Calculated properties

Compound & Space group & System & Theory & Remark & Result \\
\hline
InGaZnO$_4$ (IGZO) & P2/m & pair made of Sn incorporated on the In sublattice and W incorporated on the In sublattice, with its cations ordered, on the In site with 6 O neighbours at a mean 2.19 Å and the In site with 6 O neighbours at a mean 2.19 Å, net spin 1 μB at charge +3 and 2 μB at charge +2, in a metastable form at charge +2 & r²SCAN & the pair isn't bound at some charges; such values missed their lab check & lattice relaxation energy in charge state +3, starting from the relaxed structure of charge state +2 0.91 eV; Huang-Rhys parameter for charge state +3, from the relaxed geometry of charge state +2 19; effective mode energy in charge state +3, one-dimensional +3/+2 configuration coordinate 41 meV; effective mode energy in charge state +2, one-dimensional +3/+2 configuration coordinate 39 meV; emission linewidth at 0 K for hole capture by the +2 charge state 0.49 eV \\
w-aluminum nitride & - & pair made of Be incorporated on the Al sublattice and interstitial H, net spin 1 μB at charge -1 and 0 μB at charge -2 & r²SCAN & one charge is never the lowest (negative U); the pair isn't bound at some charges; such values missed their lab check & lattice relaxation energy in charge state -1, starting from the relaxed structure of charge state -2 1.11 eV; Huang-Rhys parameter for charge state -1, from the relaxed geometry of charge state -2 16; effective mode energy in charge state -1, one-dimensional -1/-2 configuration coordinate 62 meV; lattice relaxation energy in charge state -2, starting from the relaxed structure of charge state -1 1.50 eV; Huang-Rhys parameter for charge state -2, from the relaxed geometry of charge state -1 19; effective mode energy in charge state -2, one-dimensional -1/-2 configuration coordinate 76 meV \\
α-Al2O3 & R-3c & C on O's site, net spin 0 μB at charge +2 and 1 μB at charge +1 & HSE06 & it has rearranged away from the named sites; a lower electronic state was found; one charge is never the lowest (negative U); such values missed their lab check & lattice relaxation energy in charge state +2, starting from the relaxed structure of charge state +1 2.26 eV; Huang-Rhys parameter for charge state +2, from the relaxed geometry of charge state +1 31; effective mode energy in charge state +2, one-dimensional +2/+1 configuration coordinate 69 meV; lattice relaxation energy in charge state +1, starting from the relaxed structure of charge state +2 4.44 eV; Huang-Rhys parameter for charge state +1, from the relaxed geometry of charge state +2 79; effective mode energy in charge state +1, one-dimensional +2/+1 configuration coordinate 53 meV \\
wurtzite gallium nitride & P6$_3$mc & pair made of Ca incorporated on the Ga sublattice and Cd incorporated on the Ga sublattice, net spin 1 μB at charge -1 and 0 μB at charge -2, in a metastable form at charge -2 & r²SCAN & the pair isn't bound at some charges; such values missed their lab check & lattice relaxation energy in charge state -1, starting from the relaxed structure of charge state -2 0.34 eV; Huang-Rhys parameter for charge state -1, from the relaxed geometry of charge state -2 9.3; effective mode energy in charge state -1, one-dimensional -1/-2 configuration coordinate 26 meV; lattice relaxation energy in charge state -2, starting from the relaxed structure of charge state -1 0.42 eV; Huang-Rhys parameter for charge state -2, from the relaxed geometry of charge state -1 11; effective mode energy in charge state -2, one-dimensional -1/-2 configuration coordinate 28 meV \\
c-silicon & - & pair made of a Sb substitutional and interstitial C, net spin 0 μB at charge +1 and 1 μB at charge 0 & HSE06 & such values missed their lab check & lattice relaxation energy in charge state +1, starting from the relaxed structure of charge state 0 0.18 eV; Huang-Rhys parameter for charge state +1, from the relaxed geometry of charge state 0 9.1; effective mode energy in charge state +1, one-dimensional +1/0 configuration coordinate 20 meV; lattice relaxation energy in charge state 0, starting from the relaxed structure of charge state +1 0.11 eV; Huang-Rhys parameter for charge state 0, from the relaxed geometry of charge state +1 5.5; effective mode energy in charge state 0, one-dimensional +1/0 configuration coordinate 19 meV \\
monoclinic hafnium oxide & - & pair made of Al incorporated on the Hf sublattice and a vacant O site, on the O site with 4 Hf neighbours at a mean 2.20 Å, net spin 0 μB at charge -1 and 1 μB at charge -2 & HSE06 & the pair isn't bound at some charges; from an extrapolated curve; such values missed their lab check & lattice relaxation energy in charge state -2, starting from the relaxed structure of charge state -1 0.68 eV; Huang-Rhys parameter for charge state -2, from the relaxed geometry of charge state -1 18 \\
Si2N2O & Cmc21 & O on N's site, net spin 1 μB at charge 0 and 0 μB at charge -1, in a metastable form at charge -1 & r²SCAN & one charge is never the lowest (negative U); such values missed their lab check & lattice relaxation energy in charge state 0, starting from the relaxed structure of charge state -1 1.42 eV; Huang-Rhys parameter for charge state 0, from the relaxed geometry of charge state -1 26; effective mode energy in charge state 0, one-dimensional 0/-1 configuration coordinate 48 meV; lattice relaxation energy in charge state -1, starting from the relaxed structure of charge state 0 1.44 eV; Huang-Rhys parameter for charge state -1, from the relaxed geometry of charge state 0 25; effective mode energy in charge state -1, one-dimensional 0/-1 configuration coordinate 51 meV \\
β-gallium oxide & C2/m & S incorporated on the O sublattice, on the O site with 3 Ga neighbours at a mean 1.91 Å, net spin 1 μB at charge +3 and 0 μB at charge +2 & HISS & one charge is never the lowest (negative U); such values missed their lab check & lattice relaxation energy in charge state +3, starting from the relaxed structure of charge state +2 1.23 eV; Huang-Rhys parameter for charge state +3, from the relaxed geometry of charge state +2 36; effective mode energy in charge state +3, one-dimensional +3/+2 configuration coordinate 29 meV; lattice relaxation energy in charge state +2, starting from the relaxed structure of charge state +3 1.32 eV; Huang-Rhys parameter for charge state +2, from the relaxed geometry of charge state +3 37; effective mode energy in charge state +2, one-dimensional +3/+2 configuration coordinate 31 meV \\
wurtzite zinc oxide & - & As incorporated on the O sublattice, net spin 0 μB at charge +3 and 1 μB at charge +2 & r²SCAN & it has rearranged away from the named sites; the same atoms are lower as another defect; a lower electronic state was found; one charge is never the lowest (negative U); from an extrapolated curve; such values missed their lab check & lattice relaxation energy in charge state +2, starting from the relaxed structure of charge state +3 1.73 eV \\
beta-silicon nitride & - & pair made of C incorporated on the N sublattice and a vacant N site, on the N site with 3 Si neighbours at a mean 1.73 Å and the N site with 3 Si neighbours at a mean 1.74 Å, net spin 0 μB at charge +2 and 1 μB at charge +1, in a metastable form at charge +1 & DD-r²SCAN & one charge is never the lowest (negative U); such values missed their lab check & lattice relaxation energy in charge state +2, starting from the relaxed structure of charge state +1 1.74 eV; Huang-Rhys parameter for charge state +2, from the relaxed geometry of charge state +1 53; effective mode energy in charge state +2, one-dimensional +2/+1 configuration coordinate 30 meV; lattice relaxation energy in charge state +1, starting from the relaxed structure of charge state +2 2.08 eV; Huang-Rhys parameter for charge state +1, from the relaxed geometry of charge state +2 53; effective mode energy in charge state +1, one-dimensional +2/+1 configuration coordinate 36 meV \\
hexagonal La2O3 & P-3m1 & C on O's site, net spin 0 μB at charge +6 and 1 μB at charge +5, in a metastable form at charge +5 & HSE06 & it has rearranged away from the named sites; one charge is never the lowest (negative U); an unsure charge correction; such values missed their lab check & lattice relaxation energy in charge state +6, starting from the relaxed structure of charge state +5 1.14 eV; lattice relaxation energy in charge state +5, starting from the relaxed structure of charge state +6 1.16 eV \\
HfZrO$_4$ (HZO) & Pc & pair made of a vacant O site and interstitial H, on the O site with 2 Hf + 2 Zr neighbours at a mean 2.19 Å, net spin 1 μB at charge 0 and 0 μB at charge -1, in a metastable form at charge 0 & DD-r²SCAN & one charge is never the lowest (negative U); such values missed their lab check & lattice relaxation energy in charge state 0, starting from the relaxed structure of charge state -1 1.08 eV; lattice relaxation energy in charge state -1, starting from the relaxed structure of charge state 0 0.96 eV \\